{"formula": "Y₂Co₁₅Cu₂", "sg": "R-3m, no. 166", "xc": "r²SCAN", "magnetic moment [μ_B/atom]": 1.33}
{"formula": "ScMgIn", "sg": "P63/mmc", "xc": "r²SCAN", "product of resistivity and electron mean free path along the least favourable axis [×10⁻¹⁶ Ω m²]": 43.2}
{"formula": "FeRu₃Ga₂", "sg": "P4/mmm, no. 123", "xc": "r²SCAN", "⟨V_Bader⟩(Fe) [Å^3]": 10.0, "⟨V_Bader⟩(Ru) [Å^3]": 16.0, "⟨V_Bader⟩(Ga) [Å^3]": 10.8}
{"formula": "Ti₃Mo₂In", "sg": "P4/mmm, no. 123", "xc": "r²SCAN", "Ti–Mo nearest-neighbor distance [angstrom]": 2.66, "Ti–In nearest-neighbor distance [angstrom]": 2.97}